{"compound": "InGaZnO4 in a low-density amorphous state at 5.24 g/cm³", "system": "O atom (neighbours Ga at 1.85 Å (which has 4 O), In at 2.16 Å (6 O), In at 2.24 Å (6 O), Zn at 2.30 Å (4 O); 2.74 Å from the defect) at interstitial H (charge 0; as H on metal; nearest metals Zn at 1.8 Å, In at 2.7 Å, In at 3.0 Å, Zn at 3.4 Å and Zn at 3.5 Å)", "method": "LAK on r2SCAN geometries", "remark": "a learned potential made the glass; this form is never the stable one in HSE06", "isotropic ¹⁷O hyperfine coupling [MHz]": -21.9, "principal ¹⁷O hyperfine value (smallest in size) [MHz]": -10.8, "principal ¹⁷O hyperfine value (middle in size) [MHz]": -11.2, "principal ¹⁷O hyperfine value (largest in size) [MHz]": -43.6}
{"compound": "amorphous In-Ga-Zn oxide (In:Ga:Zn = 1:3:6)", "system": "O atom (neighbours Ga at 1.86 Å (which has 3 O), Ga at 1.90 Å (4 O), Zn at 2.15 Å (5 O), Zn at 2.22 Å (4 O); 2.67 Å from the defect) at an O vacancy (charge +1; the missing O was bonded to 1 In, 1 Ga and 2 Zn; nearest metals Ga at 1.9 Å, Zn at 2.0 Å, Zn at 2.3 Å, In at 2.8 Å and Ga at 3.5 Å)", "method": "LAK on r2SCAN geometries", "remark": "not checked against measurements; a learned potential made the glass; this form is never the stable one in HSE06", "isotropic ¹⁷O hyperfine coupling [MHz]": -71.5, "principal ¹⁷O hyperfine value (smallest in size) [MHz]": -57.3, "principal ¹⁷O hyperfine value (middle in size) [MHz]": -57.8, "principal ¹⁷O hyperfine value (largest in size) [MHz]": -99.4}
{"compound": "a-In-Ga-O (cation ratio In:Ga = 1:5)", "system": "O atom (neighbours Ga at 1.88 Å (which has 4 O), Ga at 1.92 Å (3 O), Ga at 1.96 Å (5 O); 2.39 Å from the defect) at an O vacancy (charge +1; the missing O was bonded to 1 In and 2 Ga; nearest metals Ga at 1.5 Å, Ga at 2.5 Å, In at 2.6 Å, In at 3.4 Å and Ga at 3.6 Å)", "method": "HSE06 on r2SCAN geometries", "remark": "not checked against measurements; a learned potential made the glass; this form is never the stable one in HSE06", "isotropic ¹⁷O hyperfine coupling [MHz]": -85.0, "principal ¹⁷O hyperfine value (smallest in size) [MHz]": -74.0, "principal ¹⁷O hyperfine value (middle in size) [MHz]": -74.0, "principal ¹⁷O hyperfine value (largest in size) [MHz]": -106}
{"compound": "amorphous multicomponent oxide with In, Ga and Zn cations in a mole ratio of 1:2:1", "system": "O atom (neighbours Zn at 2.06 Å (which has 4 O), Zn at 2.06 Å (4 O), In at 2.17 Å (5 O), In at 2.19 Å (5 O); 2.94 Å from the defect) at an O vacancy holding one H (charge 0; as H on metal; the missing O was bonded to 3 In and 1 Ga; nearest metals Ga at 2.2 Å, In at 2.4 Å, In at 2.5 Å, In at 2.6 Å and Zn at 3.1 Å)", "method": "HSE06 on r2SCAN geometries", "remark": "not checked against measurements; a learned potential made the glass; it may ionize in a larger cell; this form is never the stable one in HSE06", "isotropic ¹⁷O hyperfine coupling [MHz]": -110, "principal ¹⁷O hyperfine value (smallest in size) [MHz]": -94.0, "principal ¹⁷O hyperfine value (middle in size) [MHz]": -94.0, "principal ¹⁷O hyperfine value (largest in size) [MHz]": -141}
{"compound": "amorphous multicomponent oxide with In, Ga and Zn cations in a mole ratio of 2:1:1", "system": "O atom (neighbours Ga at 1.90 Å (which has 4 O), Zn at 1.92 Å (4 O), In at 2.12 Å (5 O), In at 2.40 Å (6 O); 2.36 Å from the defect) at interstitial H (charge 0; as H on metal; nearest metals Zn at 1.7 Å, In at 2.5 Å, Ga at 2.6 Å, In at 2.7 Å and In at 2.7 Å)", "method": "HSE06 on r2SCAN geometries", "remark": "a learned potential made the glass; this form is never the stable one in HSE06", "isotropic ¹⁷O hyperfine coupling [MHz]": -43.1, "principal ¹⁷O hyperfine value (smallest in size) [MHz]": -24.8, "principal ¹⁷O hyperfine value (middle in size) [MHz]": -24.8, "principal ¹⁷O hyperfine value (largest in size) [MHz]": -79.6}
{"compound": "a-Ga-Zn-O (cation ratio Ga:Zn = 5:1)", "system": "O atom (neighbours Ga at 1.84 Å (which has 4 O), Ga at 1.89 Å (3 O), Ga at 1.91 Å (5 O); 3.19 Å from the defect) at an O vacancy (charge +1; the missing O was bonded to 1 Ga and 2 Zn; nearest metals Ga at 1.9 Å, Zn at 2.3 Å, Zn at 2.5 Å, Ga at 3.3 Å and Ga at 3.5 Å)", "method": "LAK on r2SCAN geometries", "remark": "not checked against measurements; a learned potential made the glass; this form is never the stable one in HSE06", "isotropic ¹⁷O hyperfine coupling [MHz]": -61.8, "principal ¹⁷O hyperfine value (smallest in size) [MHz]": -52.7, "principal ¹⁷O hyperfine value (middle in size) [MHz]": -53.0, "principal ¹⁷O hyperfine value (largest in size) [MHz]": -79.7}
{"compound": "amorphous multicomponent oxide with In, Ga and Zn cations in a mole ratio of 3:2:1", "system": "O atom (neighbours Ga at 1.86 Å (which has 4 O), In at 2.12 Å (4 O), In at 2.44 Å (6 O), In at 2.49 Å (6 O); 2.95 Å from the defect) at an O vacancy (charge +1; the missing O was bonded to 3 In and 1 Ga; nearest metals Ga at 1.5 Å, In at 1.9 Å, In at 2.3 Å, In at 2.9 Å and Ga at 3.7 Å)", "method": "r2SCAN", "remark": "not checked against measurements; a learned potential made the glass; this form is never the stable one in HSE06", "isotropic ¹⁷O hyperfine coupling [MHz]": -36.5, "principal ¹⁷O hyperfine value (smallest in size) [MHz]": -20.8, "principal ¹⁷O hyperfine value (middle in size) [MHz]": -20.9, "principal ¹⁷O hyperfine value (largest in size) [MHz]": -67.6}
{"compound": "amorphous multicomponent oxide with In, Ga and Zn cations in a mole ratio of 5:1:6", "system": "O atom (neighbours Zn at 2.12 Å (which has 5 O), In at 2.13 Å (4 O), In at 2.15 Å (4 O); 2.11 Å from the defect) at an O vacancy (charge +1; the missing O was bonded to 2 In and 2 Zn; nearest metals Zn at 2.0 Å, In at 2.0 Å, In at 2.1 Å, Zn at 2.2 Å and Zn at 3.1 Å)", "method": "r2SCAN", "remark": "not checked against measurements; a learned potential made the glass; it may ionize in a larger cell; this form is never the stable one in HSE06", "isotropic ¹⁷O hyperfine coupling [MHz]": -52.5, "principal ¹⁷O hyperfine value (smallest in size) [MHz]": -39.1, "principal ¹⁷O hyperfine value (middle in size) [MHz]": -39.8, "principal ¹⁷O hyperfine value (largest in size) [MHz]": -78.5}
{"compound": "amorphous multicomponent oxide with In, Ga and Zn cations in a mole ratio of 1:1:2", "system": "O atom (neighbours Zn at 1.99 Å (which has 4 O), In at 2.07 Å (4 O), In at 2.17 Å (6 O); 2.83 Å from the defect) at an O vacancy (charge +1; the missing O was bonded to 2 In and 1 Ga; nearest metals In at 2.1 Å, Ga at 2.5 Å, In at 2.6 Å, Zn at 3.1 Å and In at 4.0 Å)", "method": "HSE06 on r2SCAN geometries", "remark": "not checked against measurements; a learned potential made the glass; this form is never the stable one in HSE06", "isotropic ¹⁷O hyperfine coupling [MHz]": -45.6, "principal ¹⁷O hyperfine value (smallest in size) [MHz]": -34.3, "principal ¹⁷O hyperfine value (middle in size) [MHz]": -35.7, "principal ¹⁷O hyperfine value (largest in size) [MHz]": -66.9}
{"compound": "amorphous Ga-Zn oxide (Ga:Zn = 1:1)", "system": "O atom (neighbours Ga at 1.83 Å (which has 3 O), Zn at 1.94 Å (4 O), Ga at 1.99 Å (5 O); 5.79 Å from the defect) at an O vacancy holding one H (charge 0; as H on metal; the missing O was bonded to 2 Ga and 1 Zn; nearest metals Zn at 1.9 Å, Ga at 1.9 Å, Ga at 2.3 Å, Zn at 3.3 Å and Ga at 3.3 Å)", "method": "HSE06 on r2SCAN geometries", "remark": "not checked against measurements; a learned potential made the glass; this form is never the stable one in HSE06", "isotropic ¹⁷O hyperfine coupling [MHz]": -29.6, "principal ¹⁷O hyperfine value (smallest in size) [MHz]": -12.1, "principal ¹⁷O hyperfine value (middle in size) [MHz]": -12.4, "principal ¹⁷O hyperfine value (largest in size) [MHz]": -64.3}
{"compound": "amorphous multicomponent oxide with In, Ga and Zn cations in a mole ratio of 1:1:4", "system": "O atom (neighbours Zn at 1.90 Å (which has 3 O), Zn at 2.00 Å (4 O), Zn at 2.03 Å (5 O), Zn at 2.06 Å (4 O); 2.94 Å from the defect) at an O vacancy (charge +1; the missing O was bonded to 4 Zn; nearest metals Zn at 1.8 Å, Zn at 1.9 Å, Zn at 2.0 Å, Zn at 2.3 Å and Ga at 3.5 Å)", "method": "HSE06 on r2SCAN geometries", "remark": "not checked against measurements; a learned potential made the glass; this form is never the stable one in HSE06", "isotropic ¹⁷O hyperfine coupling [MHz]": -11.3, "principal ¹⁷O hyperfine value (smallest in size) [MHz]": -1.6, "principal ¹⁷O hyperfine value (middle in size) [MHz]": -1.7, "principal ¹⁷O hyperfine value (largest in size) [MHz]": -30.5}
{"compound": "a-In-Ga-O (cation ratio In:Ga = 1:1)", "system": "O atom (neighbours Ga at 1.89 Å (which has 3 O), Ga at 1.93 Å (5 O), Ga at 1.94 Å (4 O); 3.05 Å from the defect) at an O vacancy (charge +1; the missing O was bonded to 3 Ga; nearest metals Ga at 1.8 Å, Ga at 2.5 Å, Ga at 2.7 Å, In at 3.0 Å and Ga at 3.3 Å)", "method": "r2SCAN", "remark": "not checked against measurements; a learned potential made the glass; it may ionize in a larger cell; this form is never the stable one in HSE06", "isotropic ¹⁷O hyperfine coupling [MHz]": -71.2, "principal ¹⁷O hyperfine value (smallest in size) [MHz]": -64.0, "principal ¹⁷O hyperfine value (middle in size) [MHz]": -64.2, "principal ¹⁷O hyperfine value (largest in size) [MHz]": -85.5}
{"compound": "amorphous In-Zn oxide (In:Zn = 1:2)", "system": "O atom (neighbours Zn at 1.92 Å (which has 4 O), Zn at 1.99 Å (4 O), Zn at 2.11 Å (4 O), In at 2.12 Å (4 O); 2.94 Å from the defect) at an O vacancy (charge +1; the missing O was bonded to 1 In and 3 Zn; nearest metals In at 2.2 Å, Zn at 2.4 Å, Zn at 2.5 Å, Zn at 2.6 Å and Zn at 3.3 Å)", "method": "LAK on r2SCAN geometries", "remark": "not checked against measurements; a learned potential made the glass; the structure isn't a minimum in HSE06; it may ionize in a larger cell; this form is never the stable one in HSE06", "isotropic ¹⁷O hyperfine coupling [MHz]": -64.3, "principal ¹⁷O hyperfine value (smallest in size) [MHz]": -50.2, "principal ¹⁷O hyperfine value (middle in size) [MHz]": -50.2, "principal ¹⁷O hyperfine value (largest in size) [MHz]": -92.3}
{"compound": "amorphous multicomponent oxide with In, Ga and Zn cations in a mole ratio of 1:3:2", "system": "O atom (neighbours Ga at 1.84 Å (which has 4 O), Ga at 1.88 Å (3 O), Zn at 2.00 Å (4 O); 2.92 Å from the defect) at an O vacancy (charge +1; the missing O was bonded to 2 Ga and 2 Zn; nearest metals Zn at 1.6 Å, Ga at 1.8 Å, Ga at 2.3 Å, Zn at 2.4 Å and Ga at 3.4 Å)", "method": "LAK on r2SCAN geometries", "remark": "not checked against measurements; a learned potential made the glass; this form is never the stable one in HSE06", "isotropic ¹⁷O hyperfine coupling [MHz]": -58.8, "principal ¹⁷O hyperfine value (smallest in size) [MHz]": -48.1, "principal ¹⁷O hyperfine value (middle in size) [MHz]": -48.2, "principal ¹⁷O hyperfine value (largest in size) [MHz]": -80.2}
{"compound": "amorphous In-Zn oxide (In:Zn = 1:5)", "system": "O atom (neighbours Zn at 2.00 Å (which has 4 O), Zn at 2.04 Å (4 O), Zn at 2.16 Å (4 O), In at 2.19 Å (5 O); 2.37 Å from the defect) at interstitial H (charge 0; as H on metal; nearest metals Zn at 1.6 Å, Zn at 1.8 Å, In at 2.7 Å, Zn at 2.9 Å and Zn at 2.9 Å)", "method": "LAK on r2SCAN geometries", "remark": "a learned potential made the glass; the structure isn't a minimum in HSE06; this form is never the stable one in HSE06", "isotropic ¹⁷O hyperfine coupling [MHz]": -45.5, "principal ¹⁷O hyperfine value (smallest in size) [MHz]": -24.7, "principal ¹⁷O hyperfine value (middle in size) [MHz]": -25.0, "principal ¹⁷O hyperfine value (largest in size) [MHz]": -86.6}
{"compound": "amorphous In-Ga oxide (In:Ga = 2:1)", "system": "O atom (neighbours Ga at 1.89 Å (which has 5 O), In at 2.11 Å (4 O), In at 2.23 Å (6 O); 2.55 Å from the defect) at an O vacancy (charge +1; the missing O was bonded to 4 In; nearest metals In at 2.1 Å, In at 2.1 Å, In at 2.4 Å, In at 2.4 Å and Ga at 3.8 Å)", "method": "LAK on r2SCAN geometries", "remark": "not checked against measurements; a learned potential made the glass; it may ionize in a larger cell", "isotropic ¹⁷O hyperfine coupling [MHz]": -62.9, "principal ¹⁷O hyperfine value (smallest in size) [MHz]": -52.5, "principal ¹⁷O hyperfine value (middle in size) [MHz]": -52.6, "principal ¹⁷O hyperfine value (largest in size) [MHz]": -83.6}